With LAK on r2SCAN geometries, we obtain for an O atom (bonded to 2 In and 2 Ga at 1.90 to 2.45 Å) in amorphous In-Ga oxide (In:Ga = 2:1) (defect-free, quenched sample 6) (remark: such values missed their lab check; a learned potential made the glass; the sign means little, as η is near 1) a ¹⁷O C_Q of -2.32 MHz.
With DFT (LDA), we obtain for monoclinic (P21/c) Hf0.25Zr0.75O2 with Ga on 6.25% of the cation sites and compensating vacancies on 1.56% of the O sites (stress-free, one quasi-random Zr23Hf7Ga2O63 cell) (remark: not checked against measurements) an average high-frequency dielectric constant ε∞ of 5.15.
Calculations on a W_Hf center in o-hafnium dioxide (space group Pca2₁, no. 29) (+1 charge state, S = 1/2, symmetry close to C1) with PBEsol on HSE06 geometries (remark: the electron may be partly the host's own) yield a spin population summed over all Hf atoms of 0.06 electrons, a spin population summed over all O atoms of 0.25 electrons and a spin population summed over all W atoms of 0.69 electrons.
With B3LYP-D4/C-PCM, we obtain for the second transition state in the aqueous cleavage of the Si-O bond of Si(CH3)2-O in the ring Si(CH3)2O(SiH2O) (a cluster model of a low-k organosilicate) by H3PO4 (3 further explicit waters, etchant at 1 mol/L, associative path; at this point: 2 H transfers) a d(Si–O) for the bond to the leaving group of 1.829 Å and a magnitude of the imaginary wavenumber of 356 cm-1.
With PBEsol on r2SCAN geometries, we obtain for an extra In atom in amorphous Ta50N32O18 (relaxed from the largest voids, mean over sites) (remark: the same calculation in r2SCAN missed its lab check; a learned potential made the glass; some hops don't start from their lowest state; single hops understate the barrier to diffusion) a lowest single-hop migration barrier of 2.24 eV and a solution energy at the easiest hop's saddle against bulk In of 3.85 eV.
Calculations on the etch step Cl(g) → Cl (on the site's own Si and its neighbour Si), with the surface's Si-Si (the named bond) parted (the first reaction of Cl• near the Si-Si dimer bond of (*Si)2(*SiCl)SiCl; doped with As; As in place of a subsurface Si, two bonds from the site) on Cl-terminated Si(100)-(2×1) (one Cl per dimer atom) (simulation cell of 1.18 nm²) with HSE06-D3(BJ)//r2SCAN+rVV10 (remark: a state is metallic, and so sensitive to the k-mesh; its electronic state is in doubt; its k-points omit Γ, so the gap may be too wide) yield a calculated electronic band gap of the thin slab prior to the step, with surface states included of 0.00 eV.
Calculations on a surface Ni atom (bonded to 9 Ni, and to C of the adsorbate; 0.1 Å above the adsorbate-free surface's top heavy atom) beside the adsorbed product of the step ZnEt2 → ZnEt* + Et* on pristine Ni(111) (adsorption density 1.20 nm⁻²) with r2SCAN ΔSCF on r2SCAN+rVV10 geometries (remark: its lab check passed, but had no case like this; its calibration, in a metal, may not carry over; the product may have lower forms; about the mean of a spin-split line) yield a BE(Ni 2p3/2) relative to the Fermi edge with single-line experimental calibration of 852.11 eV.
Calculations on H loss from Si₂H₆* to give SiH₃SiH₂* and H* on the Si-terminated (112) facet of tetragonal-phase MoSi₂ already carrying 16.9 F adatoms per nm² (in-plane cell area 1.24 nm²) with RPBE//rev-vdW-DF2 (remark: the layer has a lower arrangement that the search missed; the surface itself rearranges; the layer rearranges into a higher form than its reference, and a lower one may exist; may include a further rebuilding of the surface) yield an apparent activation energy relative to the gas-phase reactant of 2.05 eV and an ETS(covered) − ETS(clean), both relative to the gas phase of 1.38 eV.
Calculations on the reaction C2H4(g) → C2H4* (addition to dangling bonds; one C atom bonds to each site) at two top atoms that face each other across a trough (bare Ge and bare Ge) on H-covered Si(110) surface, apart from the reacting sites (A = 1.25 nm² per surface cell) with r2SCAN+rVV10 (remark: this method missed its lab check on barriers) yield an activation energy with respect to the adsorbed reactant of 0.18 eV, a relative energy of the transition state (zero = separated reactants) of -0.25 eV, a reverse activation energy of 1.99 eV and an overall activation energy, largest rise from any state to a later one of 0.18 eV.
Calculations on a Co_Ti center in anatase titania (space group I4₁/amd, no. 141) (charge +1, spin 1, about Cs symmetry, nucleus: O with 1 Co at 1.77 Å and 2 Ti at 2.01 Å, 1.77 Å from the atom with the most spin) with r2SCAN on HSE06 geometries (remark: a lower, rearranged state exists) yield an eQV_zz/h at the ¹⁷O nucleus of -4.46 MHz and a site spin magnetisation (Voronoi-cell integration) of 0.166 electrons.
Calculations on the gas-phase dissociation Ru(CO)(tBu-dad)⁺ (rearranged) → Ru(tBu-dad)⁺ + CO (tBu-dad: 1,4-di-tert-butyl-1,4-diazabutadiene) with ωB97M-V//ωB97X-D3(BJ) (remark: not checked against measurements; far from the other functionals) yield a reaction energy for dissociation at 0 K of 1.51 eV.
With LAK on r2SCAN geometries, we obtain for an O atom (bonded to 2 In and 1 Ga; 3.35 Å from the defect) at an O vacancy holding one H (charge -1; as H on metal; the missing O was bonded to 1 In and 2 Ga; nearest metals Ga at 1.3 Å, Ga at 1.8 Å, In at 2.4 Å, Ga at 3.1 Å and Ga at 3.6 Å) in a-In-Ga-O (cation ratio In:Ga = 1:5) (remark: such values missed their lab check; a learned potential made the glass; the structure isn't a minimum in HSE06; it may ionize in a larger cell; metals trap two of the electrons, and in HSE06 such forms are almost never as stable as charge +1) a ¹⁷O C_Q of 3.84 MHz.
Calculations on 2H-stacked MoSe₂ (P63/mmc) in which iodine substitutes for 1% of the selenium atoms (impurity density 3.2×10²⁰ cm⁻³) (layered bulk, periodic dopants (q = 0), undoped r2SCAN+rVV10 cell, w/o SOC) with TASK on r2SCAN+rVV10 geometries (remark: not checked against measurements; its carriers are neither clearly free nor bound; the conduction band edge is ill-defined) yield an energy shift upon doping of the lowest majority-spin level of the split conduction band minimum of -0.144 eV, a spectral weight of the lowest sublevel of the split conduction band edge (majority spin) of 37 %, a doping-induced shift of the second-lowest majority-spin CBM sublevel of 0.008 eV and a percentage spectral weight of the second-lowest split CBM level, majority-spin channel of 55 %.
Calculations on a Ga atom (bonded to 4 O; 3.56 Å from the defect) at an O vacancy holding two H (charge +2; as one H on metal and a hydroxyl; the missing O was bonded to 1 In and 2 Ga; nearest metals Ga at 1.9 Å, In at 1.9 Å, Ga at 3.1 Å, Ga at 3.2 Å and Ga at 3.6 Å) in amorphous oxide with a metal composition of In:Ga:Zn = 2:3:1 with LAK on r2SCAN geometries (remark: such values missed their lab check; a learned potential made the glass; includes a lasting rearrangement of the glass) yield a ⁷¹Ga QCC (C_Q) of -17.6 MHz.
Calculations on the gas-phase abstraction Ni(EtCp)2 + CH3 → Ni(cyclo[C(CHCH3)CHCHCHCH])(EtCp) + CH4 with PBE0-D3(BJ)//ωB97X-D3(BJ) (remark: the same calculation in ωB97M-V missed its lab check on transition metals' reaction enthalpies) yield a ΔrH(298 K) of -93.3 kJ mol⁻¹.
Calculations on the band of the bend of OH bonded to Si (mixed with the Si-O stretch of OH bonded to Si; motion of the slab's own bonds; the highest in wavenumber of 3 such; one mode per cell) at the reacting site after the step Ta-O-H* + HfCl4 → Ta-O-HfCl3* + HCl (earlier: TaCl5 binds at O-H and loses Cl as HCl, then H2O replaces the grafted group's Cl with OH, releasing HCl (four times)) on α-cristobalite SiO₂(101) slab bearing 4.9 single silanols (≡Si-OH) per square nanometer of surface (in-plane cell area of 1.6 nm²) with rev-vdW-DF2 (remark: not checked against measurements; the product may have lower forms) yield an infrared intensity per cell for polarization perpendicular to the surface of 120 km/mol.
Calculations on a Si atom (bonded to 4 O at 1.58 to 1.70 Å; 1.0 Å from the defect's centre; 1.0 Å into the amorphous SiO2 from the interface) at an O vacancy with added 2 H (charge +2; 0.7 Å into the amorphous SiO2 from the interface) in a stack of layer of (100)-oriented o-Hf₀.₅Zr₀.₅O₂ with an amorphous SiO₂ underlayer with DFT-HSE06 (remark: one small model of the interface; the alloy is an ordered stand-in; includes a wider rearrangement of the stack) yield an IAO partial charge on Si in the ground state of 1.75 e.
Calculations on an F atom (in F3Si; bonded to Si, and to Ta of the surface; one of 2 alike) of reacted SiF4 (split into F3Si (on Ta) and F (on Ta)) on pristine Ta(110) (adsorption density 0.81 nm⁻²) with PBEsol ΔSCF on r2SCAN+rVV10 geometries (remark: its lab check passed, but had no case like this; other products may be lower) yield a BE(F 1s) relative to the Fermi edge with single-line experimental calibration of 685.87 eV.
Calculations on V_Si–P_Si in 4H-carborundum (space group P6₃mc, no. 186) (h and k Si sites, moment 3 μB for q = 0 and 2 μB for q = -1, metastable structure for q = -1) with DD-r2SCAN (remark: the spin is unsure) yield a mass-weighted lattice relaxation ΔQ between the 0 and -1 charge states of 0.77 amu^½ Å and a max. atomic displacement, 0/-1 of 0.09 Å.
Calculations on an Os_Mg center in magnesia (space group Fm3̄m, no. 225) (charge +3, spin 3/2, about Oh symmetry, nucleus: Mg with 6 O at 2.03 to 2.18 Å, 3.06 Å from the atom with the most spin, mean of 12 alike) with DD-PBE0 on HSE06 geometries (remark: the isotropic part lacks core polarization) yield an isotropic part of the ²⁵Mg hyperfine tensor of -0.63 MHz and a ²⁵Mg axial hyperfine parameter b (A∥ = a + 2b) of -0.18 MHz.
Calculations on C on Si's site with added H near the interface of nitrided SiO2 on the polar faces of 4H-SiC (nitrided SiO₂/4H-SiC interface 1 (Si face, (0001)), 3.2 Å into the 4H-SiC) with TASK (remark: one site in one model; the passivant doesn't stay bonded at the defect; the same calculation in HSE06 missed its lab check) yield a (+1/0) charge transition level above the VBM of 4H-SiC of 1.30 eV and a (0/-1) charge transition level above the VBM of 4H-SiC of 1.65 eV.
Calculations on the reaction AlI3* → AlI2* + I* on Al-terminated Al3Ta(110) precovered with 7.2 Br per nm² (1.4 nm² cell) with harmonic transition-state theory on r2SCAN+rVV10//rev-vdW-DF2 (remark: the same calculation in rev-vdW-DF2 missed its lab check on clean surfaces' barriers; the surface itself rearranges; the layer rearranges into a lower form than its reference; an adsorbed state may be short-lived; the layer has a lower arrangement that the search missed; counts from the reactant's rearranged layer; may include a further rebuilding of the surface; may be too fast, as any rise to the separated fragments isn't counted) yield a log10(k1/s⁻¹), forward step, T = 200 °C of 2.6, a log10(k1/s⁻¹), forward step, T = 300 °C of 4.3 and a log10(k1/s⁻¹), forward step, T = 400 °C of 5.5.
With HSE06 on r2SCAN geometries, we obtain for a Zn atom (bonded to 4 O; 3.07 Å from the defect) at an O vacancy holding one H (charge -1; as H on metal; the missing O was bonded to 1 In, 1 Ga and 2 Zn; nearest metals Zn at 1.6 Å, Zn at 1.8 Å, Ga at 2.2 Å, In at 2.3 Å and Zn at 2.6 Å) in amorphous In-Ga-Zn oxide (In:Ga:Zn = 1:3:6) (remark: such values missed their lab check; a learned potential made the glass; it may ionize in a larger cell; metals trap two of the electrons, and in HSE06 such forms are almost never as stable as charge +1) a ⁶⁷Zn C_Q of 14.2 MHz.
Calculations on the transition state of the gas-phase protolysis SiH(N(CH3)2)3 + HBr → SiHBr(N(CH3)2)2 + HN(CH3)2 (singlet path, step 2 of 2) with ωB97X-D3(BJ) yield a distance between the H and N atoms that become bonded in the reaction of 1.02 Å and a hydrogen-nitrogen bond order from Mayer analysis for the bond that the reaction forms of 0.90.
Calculations on the reaction Si2H6(g) + H* → SiH3* + SiH4(g) (exchange with a surface group; the molecule's Si atom bonds to the surface group's H atom, and the rest of the molecule stays on the surface) at a surface P atom on (2 × 2) reconstruction of H-covered GaP(001) (one H on every surface dimer, 1.18 nm² simulation cell) with HSE06-D3(BJ)//r2SCAN+rVV10 (remark: not checked against measurements) yield an initial-state adsorption energy ΔE_ads (negative if energetically favourable) of -0.67 eV, an energy of reaction ΔEr (reactants and products both separated) of 0.21 eV, a net energy change for adsorption plus surface reaction, starting from separated reactants and excluding product desorption of -0.09 eV and a ΔE_des (gaseous product) of 0.29 eV.
With HISS, we obtain for an O-for-N substitution at a dangling-bond N back-bonded to two Si, near the Si₃N₄/Al₀.₂₅Ga₀.₇₅N interface on the polar faces (N-face (0001̄) Al₀.₂₅Ga₀.₇₅N/a-Si₃N₄ interface 2, 1.8 Å into the Si₃N₄) (remark: one site in one model; shallow levels aren't counted; the defect moves or rebonds away from this site) a q(EF = E_VBM), Al₀.₂₅Ga₀.₇₅N of 0.00 e and a thermodynamically stable charge state at EF = E_CBM in Al₀.₂₅Ga₀.₇₅N of -2 e.
With DD-PBE0 on HSE06 geometries, we obtain for Cr on In's site in bixbyite In2O3 (space group Ia-3) (charge +2, spin 1/2, on the In site with 6 O at a mean 2.19 Å, about C2 symmetry, nucleus: Cr with 6 O at 1.73 to 2.24 Å, part of the defect and with the most spin) (remark: transition-metal guests' couplings missed their lab check; the orbital term is left out, and may be large) an isotropic component of the chromium-53 hyperfine tensor of 28.9 MHz and a chromium-53 anisotropic hyperfine coupling T (A∥ = a_iso + 2T) of 26.1 MHz.
Calculations on the reaction SiH3CH3* → SiH2CH3* + H* on Si-terminated NiSi2(111) precovered with 5.2 CH2CHCH2 per nm² (1.15 nm² cell) with harmonic transition-state theory on optB88-vdW//rev-vdW-DF2 (remark: the same calculation in rev-vdW-DF2 missed its lab check on clean surfaces' barriers; the layer has a lower arrangement that the search missed; the surface itself rearranges; the search may have missed a lower arrangement of the layer) yield a log10(reaction probability per collision from the gas) at 300 °C, site blocking by the layer ignored of -14.2.
With DFT-HSE06, we obtain for B_Si–B_Si in hafnon (hafnium orthosilicate) (charge -1, spin 1/2, about C1 symmetry, nucleus: O with 1 B at 1.50 Å and 2 Hf at 2.08 to 2.22 Å, 2.86 Å from the atom with the most spin) (remark: this charge is never the stable one) a ¹⁷O A-tensor eigenvalue of smallest magnitude of 0.56 MHz, an oxygen-17 hyperfine interaction tensor eigenvalue with the middle absolute value of 0.80 MHz, a ¹⁷O HFC principal value Aii (greatest in magnitude) of -14.1 MHz and a core spin-polarisation contribution to A_iso(¹⁷O) of 3.95 MHz.
With r2SCAN with HSE06 band edges + a polaron self-interaction correction, we obtain for a La_Zr center in zircon (ZrSiO₄) (remark: less sure for a partly filled d or f shell; the host's gap may be too narrow; this method missed its lab check) a charge-state transition level (0/1−) referenced to the VBM of 0.79 eV and a charge-state transition level (0/1−) under the CBM of 5.66 eV.
Calculations on an O atom (bonded to 4 Zn; 3.08 Å from the defect) at an O vacancy (charge 0; the missing O was bonded to 4 Zn; nearest metals Zn at 1.5 Å, Zn at 1.7 Å, Zn at 2.4 Å, Zn at 2.9 Å and Zn at 3.0 Å) in a-Ga-Zn-O (cation ratio Ga:Zn = 1:5) with DFT-r2SCAN (remark: not checked against measurements; a learned potential made the glass; includes a lasting rearrangement of the glass; with the core hole its sign may differ) yield an O 1s binding energy shift in the initial-state approximation, relative to the O mean in the pristine film of 0.22 eV and an initial-state O 1s core-level binding energy shift relative to the same atom in the defect-free structure of 0.23 eV.
Calculations on the reaction SiHCl2* → SiCl2* + H* (decomposition of an adsorbed fragment; the group's H moves to a surface Ge atom that is bonded to its site, and its Si atom bonds to a surface Ge atom that is bonded to its site) at neighbouring atoms of two dimers in one row (Ge-SiHCl2 and Ge-H) on otherwise clean Ge(001)-(2×1) surface (A = 2.56 nm² per surface cell) with r2SCAN+rVV10 (remark: the reference surface relaxed to a lower form) yield a d_H-Ge (new bond, final state) of 1.54 Å and a d_Si-Ge (new bond, final state) of 2.39 Å.